First-principles data

r2SCAN+rVV10 run on bare (110) face of tungsten, reaction SiMe3(NEt2) → C7H18NSi* + H* (by C-H scission; SiMe3(NEt2) = (diethylamino)trimethylsilane), 1.13 nm² cell (remark: this method missed its lab check on barriers) finished: transition-state energy relative to the adsorbed state = 0.38 eV, ΔE‡ relative to the separated reactants = -0.81 eV
HSE06-D3(BJ)//r2SCAN+rVV10 run on SiOCH, modeled as methylated amorphous SiO2 with 2.8 Si-CH3 and 1.4 OH per nm², reaction C5H9O2* + H* → tBuCOOH at a full inhibitor layer of pivalic acid (bound by tBuCOOH + OH* → C5H9O2* + H2O; 0.7 per nm²), 1.45 nm² cell (remark: r2SCAN+rVV10 missed its lab check on layers' densities and losses; a lower path may exist; one patch of a glass that a learned potential made; the products lie above the transition state; the saddle may be that of another motion; the slab may have a lower form) finished: energy barrier = 0.94 eV
RPBE//r2SCAN+rVV10 run on 2×1-reconstructed clean Si(001) surface at −1.5% biaxial in-plane strain, reaction Ge2H6(g) → GeH3* + GeH3* (dissociative adsorption; the two halves go to facing atoms of two dimer rows) at whichever two nearby dimer atoms give the lowest path (bare Si and bare Si), 2.29 nm² cell (remark: r2SCAN+rVV10 missed its lab check on barriers; a state with two lone dangling bonds may have a lower, spin-polarized form) finished: forward reaction barrier from the adsorbed state = 0.82 eV, ΔETS with reactants at infinite separation as reference = 0.84 eV, activation energy of the reverse reaction = 1.94 eV
RPBE//r2SCAN+rVV10 run on otherwise clean Si0.5Ge0.5(001)-2×1, strained to the lattice of Si (−2.0%), reaction H* + H* → H2(g) (recombinative desorption) at neighbouring atoms of two dimers in one row (Ge-H and Ge-H), 2.36 nm² cell (remark: r2SCAN+rVV10 missed its lab check on barriers; a state with two lone dangling bonds may have a lower, spin-polarized form; one random arrangement of the alloy) finished: energy barrier = 1.21 eV, reverse barrier from the adsorbed products = 0.71 eV